Computed values

Au (isolated adatom) on HfO$_2$ (monoclinic, bare (-111) face) | r2SCAN+rVV10 | nearest-neighbor O distance at the saddle point of the minimum-barrier hop: 2.46 Å | h$_{TS}$ of the easiest hop (zero at the clean surface's outermost atom): 1.34 Å | QTAIM (Bader) charge at the saddle point of the lowest-barrier hop: -0.06 e | magnitude of the adatom's Hirshfeld spin moment at the transition state of the lowest-barrier hop: 0.72 Bohr magnetons
MoCp2Cl2 adsorbed on Mo(110) precovered with 9.1 NH per nm², 1.75 nm² of surface per periodic cell | rev-vdW-DF2 (remark: this method missed its lab check on clean surfaces; the layer rearranges into a higher form than its reference, and a lower one may exist; an adsorbed state may be short-lived; it may split as it lands; the layer has a lower arrangement that the search missed; it binds differently on the clean surface) | adsorption energy penalty vs. the clean surface (positive = weaker binding): 1.73 eV
amorphous In-Ga oxide (In:Ga = 3:1), O atom (neighbours Ga at 1.96 Å (which has 4 O), Ga at 1.97 Å (4 O), In at 2.17 Å (4 O); 2.24 Å from the defect) at an O vacancy (charge +2; the missing O was bonded to 3 In and 1 Ga; nearest metals Ga at 2.0 Å, In at 2.3 Å, In at 2.7 Å, In at 2.8 Å and In at 3.1 Å) | LAK ΔSCF on r2SCAN geometries (remark: not checked against measurements; a learned potential made the glass; without the cell's charged background, about 0.2 eV higher per unit of positive charge) | O 1s XPS binding energy shift vs. the mean over O atoms in the defect-free film: 1.12 eV
S-treated OSi2≡Si dangling bond near the interface of the HfO$_2$/SiO$_2$ bilayer on Si(001), distance from interface 1 0.6 Å, within Si, upper (001) face adjoining SiO$_2$ | HISS (remark: one site in one model; the site was built around H, so may be tight; a lower structure may be missing; the passivant also bonds to other atoms; a nearby site is lower; a lower state of another sort isn't counted; not checked against measurements) | sulfur binding energy (positive when bound, relative to the free atom) for a charge-conserving reaction at q = +1: 2.64 eV
gas-phase ion-pair formation e⁻ + Cr(CO)4(PMe3) → Cr(CO)3(PMe3)⁻ + CO⁺ + e⁻ | B2GP-PLYP-D3(BJ)//ωB97X-D3(BJ) (remark: not checked against measurements; a ground state's spin is unsure; spin-contaminated) | thermodynamic threshold (T = 0 K): 15.26 eV
hydroxylated α-cristobalite SiO$_2$(101) (single silanols, 4.9 OH/nm²), band of the C-C stretch of CH3 bonded to C (mixed with the antisymmetric N-C stretch of CH2 bonded to C and N; rock of CH3 bonded to C; one mode per cell) at the reacting site after the step O-SiMe3* + SiH2(NEt2)2 → O-SiH2(NEt2)* + SiMe3(NEt2) (earlier: SiMe3(NMe2) binds at O-H and loses NMe2 as HNMe2), cell covering 1.6 square nanometres | DFT (PBEsol) (remark: not checked against measurements; the product may have lower forms; rough, from few k-points) | in-plane IR intensity per cell (x + y): 19 km/mol
wet-etch step in which aqueous OH⁻ breaks the Al-As bond of the AlAs cluster model AlCl2(H2O)-AsH2, 1 M etchant, +3 explicit H2O, hydrolytic cleavage | LC-ωPBE-D3(BJ)/SMD//B3LYP-D4 (remark: this method missed its lab check; the metal has fewer neighbors than in many solids, so may react far more easily than its film; the metal may hold too few waters; ωB97M-V's barriers on metals are below measured ones) | Δ‡G at 25 °C (greatest increase from the reactants or any preceding local minimum): 44.4 kJ mol⁻¹ | log10 of the per-bond transition state theory rate in s⁻¹ at 25 °C in 1 M etchant: 5.0
Ru(10-10) with 4.4 F per nm² on its terrace, etch step *RuO3 + *F → RuO3F(g) (the Ru is an adatom, and takes F from the terrace), 0.92 nm² cell | RPBE//r2SCAN+rVV10 (remark: not checked against measurements; its electronic state is in doubt; r2SCAN+rVV10's magnetism here may be an artefact; the open-shell product is less sure; the saddle may be that of another motion) | overall barrier including desorption (largest rise from any state to a later one): 4.34 eV
second transition state in the aqueous cleavage of the Si-Si bond of Si(OH)2-Si on an edge of a ten-atom cage cut from silicon and capped with H, as on a (100) face (a cluster model of silicon) by water (helped by H3PO4), 3 further explicit waters, etchant at 1 mol/L, associative path; at this point: Si-Si breaks and H transfer | B3LYP-D4/C-PCM | distance between the central Si and the leaving Si: 3.143 Å | abs(ν$_{imag}$): 347 1/cm
non-defective Hf-O bond near the HfO$_2$-on-Si(001) interface, 1.7 Å into the amorphous HfO2 from interface 1, the upper (001) face of Si against HfO2, total charge 0, reaction: among the atoms of Hf-O + H2O, a step that breaks Si-O, Hf-O and O-H and forms Si-O, Si-O and O-H | r2SCAN+rVV10 (remark: one path at one site in one model; not checked against measurements) | ΔE = E$_{final}$ − E$_{initial}$: 1.42 eV
gas-phase ion-pair formation e⁻ + MeSH → SMe⁺ (rearranged) + H⁻ + e⁻, parent molecule: methanethiol | CCSD(T)//ωB97X-D3(BJ) (remark: not checked against measurements) | thermodynamic threshold (T = 0 K): 10.82 eV
gaseous SiBr(OMe)2, name: bromodimethoxosilicon | G0W0@ωB97X-D3(BJ)//ωB97X-D3(BJ) (remark: not checked against measurements) | electron binding energy of occupied level 1, numbered downward from the highest with degenerate levels taken together: 8.4 eV | electron binding energy of occupied level 2, numbered downward from the highest with degenerate levels taken together: 10.9 eV | electron binding energy of occupied level 3, numbered downward from the highest with degenerate levels taken together: 11.4 eV | electron binding energy of occupied level 4, numbered downward from the highest with degenerate levels taken together: 11.7 eV | electron binding energy of occupied level 5, numbered downward from the highest with degenerate levels taken together: 12.0 eV | electron binding energy of occupied level 6, numbered downward from the highest with degenerate levels taken together: 12.3 eV
amorphous In-Ga-Zn oxide (In:Ga:Zn = 1:3:6), Ga atom (with a share of the trapped electrons; neighbours O at 1.84, 1.85 and 1.86 Å; nearest metal Ga at 2.43 Å; 1.61 Å from the defect) at an O vacancy (charge 0; the missing O was bonded to 2 Ga and 1 Zn; nearest metals Ga at 1.5 Å, Ga at 1.6 Å, Zn at 2.4 Å, Ga at 3.3 Å and Zn at 3.5 Å) | LAK on r2SCAN geometries (remark: such values missed their lab check; a learned potential made the glass) | ⁷¹Ga quadrupole coupling constant (C_Q): -16.3 MHz | η (EFG): 0.36
zinc selenide ZnSe, defect pair of Zn-site Li and H at an interstitial site, charge 0, atom: Se with 1 H at 1.47 Å and 3 Zn at 2.52 Å, 1.5 Å from the defect | r2SCAN ΔSCF (remark: such values missed their lab check, which had only other elements) | Se 3d core-level binding energy shift from the defect-free crystal: 1.10 eV | initial-state component of the selenium 3d XPS chemical shift, referenced to the defect-free host: 0.85 eV | final-state term of the Se 3d CLS (referenced to the defect-free bulk): 0.25 eV
N on C's site with added H near the interface of SiO2 on 4H-SiC(11-20), 2.4 Å into the 4H-SiC from interface 1 | r2SCAN meta-GGA (remark: one site in one model; involves a charge that breaks a bond of the interface's own; the passivant doesn't stay bonded at the defect; not checked against measurements) | hydrogen binding energy (positive when bound, relative to the free atom) for a charge-conserving reaction at q = 0: 3.04 eV | energy released on binding a free H atom with the Fermi level in the middle of the 4H-SiC band gap: 3.04 eV | binding energy with respect to free atomic hydrogen for a Fermi level at the 4H-SiC conduction-band edge (positive means favourable): 2.05 eV
monolayer MoS2, after adsorbing 8.6 Cl per nm², 1.40 nm² cell | r2SCAN+rVV10 (remark: a rebuilt layer, which a real surface needn't reach; its electronic state is in doubt) | mean Bader charge of lifted surface Mo bonded to 4 Cl from the added atoms, before modification: 1.33 e | mean Bader charge after the modification, lifted surface Mo bonded to 4 Cl of the added atoms: 1.93 e | average length on the unmodified surface of the back bonds to S that stay intact, for surface Mo later lifted and bonded to 4 added Cl: 2.403 Å | Mo–S bond length following modification, averaged over the intact back bonds of raised surface Mo bonded to 4 added Cl: 2.374 Å
gas-phase dissociative attachment (e + TaF$_5$(OH$_2$) → F + TaF$_4$(OH$_2$)⁻, anion made up of weakly associated fragments) | CCSD(T)//ωB97X-D3(BJ) (remark: not checked against measurements) | thermodynamic threshold (T = 0 K): 4.46 eV
gas-phase insertion reaction of GeH$_2$ with SiHCl$_3$ giving GeH$_3$SiCl$_3$ | PW6B95-D3(BJ)//ωB97X-D3(BJ) (remark: the same calculation in ωB97M-V missed its lab check on activation energies; a lower saddle may exist) | ΔH‡(298 K) relative to separated reactants on the singlet surface: -18.4 kJ mol⁻¹
N$_2$ as a molecular interstitial in an amorphous oxide with cation composition Ga:Zn = 2:1, adjacent to a void, where the charge 0 state is an N$_2$ molecule with no metal bound to either N, Fermi energy at the conduction band edge, relative to gaseous N$_2$ | r2SCAN meta-GGA (remark: a learned potential made the glass; not checked against measurements; without dispersion; one site in one model) | formation energy in charge state 0: 0.69 eV
an O vacancy with added N near the interface of amorphous HfO2 on amorphous In2O3, 6.5 Å into the amorphous In2O3 from interface 1 | HISS (remark: one site in one model; a lower structure may be missing; the defect moves or rebonds away from this site; includes a wider rearrangement of the stack; an unsure charge correction; its depth differs with its charge; not checked against measurements) | defect passivation energy, N$_2$ molecule reference, mid-gap Fermi level of amorphous In$_2$O$_3$ (negative = energy released): -4.59 eV | E$_{reaction}$ (passivation by NH$_3$, −3/2 H$_2$) at E$_F$ = E$_{midgap}$ of a-In$_2$O$_3$, negative for exothermic: -3.36 eV
SrF$_2$(111) surface, reaction Sr* + F* + iPrOH(g) → Sr(OiPr)* + HF(g) at a top Sr atom (originally bonded to 7 F), simulation cell with a 1.29 nm² cross-section parallel to the surface | r2SCAN+rVV10 (remark: not checked against measurements) | ΔE$_{uptake}$ of the ligand: 0.71 eV
aluminum nitride AlN, defect pair of Al-site Ge and Al-site Ge, charge 0, atom: Ge with 4 N at 1.81 to 1.89 Å, part of the defect | HSE06 ΔSCF on r2SCAN geometries (remark: such values missed their lab check) | ΔE$_B$(Ge 2p) relative to Ge_Al (q = +1): -0.79 eV
indium gallium oxide (amorphous, 1 In per 1 Ga), In atom (bonded to 5 O; 3.78 Å from the defect) at interstitial H (charge -1; as H on metal; nearest metals In at 1.7 Å, Ga at 2.7 Å, In at 2.8 Å, Ga at 2.8 Å and Ga at 3.4 Å) | r2SCAN meta-GGA (remark: such values missed their lab check, which had only other elements; a learned potential made the glass; usually not the lowest form at this charge) | indium-115 quadrupolar coupling C_Q: 143 MHz | η (EFG): 0.65
diamond (C), defect pair of Mg at a substitutional site and Sn at a substitutional site, charge state +1, total spin 1/2, point group approx. Cs | HSE06 hybrid DFT | net unpaired spin on all carbon atoms combined: 0.98 electrons | net unpaired spin on all magnesium atoms combined: 0.02 electrons | net unpaired spin on all tin atoms combined: 0.01 electrons
Si, defect pair of Sb at a substitutional site and Te at a substitutional site, total magnetization (μB): 0 for q = +1, 1 for q = 0 | HSE06 hybrid DFT (remark: it has rearranged away from the named sites; depends on the cell's size) | (+/0) CTL above the VBM: 1.06 eV | (+/0) CTL below the CBM: 0.08 eV
reaction Al(Me-amd)I* → AlI* + Me-amd* on Al/Cu-terminated θ-CuAl2(101), Me-amd: N,N'-dimethylacetamidinate | RPBE//rev-vdW-DF2 (remark: this method puts whole depositions too far uphill) | reaction energy relative to isolated adsorbed species, without coadsorbate interactions: 0.09 eV
association complex formed by TiHBr$_3$ and AlH$_3$ in the gas phase before they exchange ligands to yield TiH$_2$Br$_2$ and AlH$_2$Br, spin singlet | r2SCAN-D4//ωB97X-D3(BJ) (remark: not checked against measurements) | relative enthalpy at 298 K (vs. separated reactants): -142.3 kJ mol⁻¹
gaseous GaF(OH), name: fluoro(hydroxo)gallium | G0W0@ωB97X-D3(BJ)//ωB97X-D3(BJ) (remark: not checked against measurements) | electron binding energy of occupied level 1, numbered downward from the highest with degenerate levels taken together: 9.5 eV | electron binding energy of occupied level 2, numbered downward from the highest with degenerate levels taken together: 12.3 eV | electron binding energy of occupied level 3, numbered downward from the highest with degenerate levels taken together: 12.9 eV | electron binding energy of occupied level 4, numbered downward from the highest with degenerate levels taken together: 14.0 eV | electron binding energy of occupied level 5, numbered downward from the highest with degenerate levels taken together: 14.1 eV | electron binding energy of occupied level 6, numbered downward from the highest with degenerate levels taken together: 15.0 eV
third transition state in the aqueous oxidation of the Si-Si bond of Si(OH)3-SiH2PH2 (a cluster model of phosphorus-doped silicon) by peracetic acid, 3 further explicit waters, etchant at 1 mol/L, multistep oxidation; at this point: Si-O forms, Si-Si breaks, O-O breaks and H transfer | B3LYP-D4/C-PCM | distance between the central Si and the leaving Si: 2.426 Å | abs(ν$_{imag}$): 448 1/cm
iridium silicide IrSi (Pnma), Cd impurity, rich limits from the elemental reference phases or the onset of spontaneous vacancy formation, neglecting secondary compound phases | r2SCAN meta-GGA (remark: not checked against measurements) | Q$_{int}$ (equilibrium, Ir-rich, from the most stable site): 3.86 eV | Q$_{int}$ (equilibrium, Si-rich, from the most stable site): 4.86 eV
clean anatase TiO$_2$(101), surface Ti atom (bonded to 5 O, and to Cl of the adsorbate; 0.8 Å below the adsorbate-free surface's top heavy atom; one of 2 alike) beside intact adsorbed SiHCl3, surface concentration Γ = 0.86 nm⁻² | r2SCAN ΔSCF on r2SCAN+rVV10 geometries (remark: its lab check passed, but had no case like this; its calibration, in a metal, may not carry over; at best metastable, as a reacted form is lower; less sure for a transition metal in a compound) | E$_B$(Ti 2p3/2) (adsorbate-free surface E$_{vac}$ = 0, calibrated to one experimental line): 463.29 eV
the gas-phase oxygen transfer Ru(cymene) + N2O → RuO(cymene) + N2, cymene: p-cymene | ωB97M-V//ωB97X-D3(BJ) (ωB97X-V for some structures) (remark: this method missed its lab check on activation energies; a far lower saddle may exist) | TS enthalpy at 298 K vs. separated reactants (triplet path, step 2 of 2): -86.4 kJ mol⁻¹